Calculated properties

tin monosulfide (I4/mmm) by DFT-PBEsol → mean density of states in a window of roughly ±0.2 eV centred on E<sub>F</sub> 0.076 states/eV per atom
Ca1 In1 La1 Sn1 (Amm2) by DFT-HSE06 → mean density of states in a window of roughly ±0.2 eV centred on E<sub>F</sub> 0.441 states/eV per atom, mean magnitude of the group velocity on the Fermi surface 3.959 10⁵ m/s, Hill-averaged shear modulus G<sub>H</sub> 27.93 GPa, Hill-averaged Young's modulus 69.94 GPa, VRH Poisson's ratio 0.252, polycrystalline longitudinal elastic wave velocity v<sub>l</sub> 3.953 km s⁻¹
Hf1 Pt2 Se5 Te1 (P3m1), under biaxial strain of -0.75% in the (0001) plane by MS-B86bl → mean density of states in a window of roughly ±0.2 eV centred on E<sub>F</sub> 0.121 states/eV per atom
Co1 Ir1 La1 (Imma), 20 GPa by DFT-PBEsol → mean density of states in a window of roughly ±0.2 eV centred on E<sub>F</sub> 0.913 states/eV per atom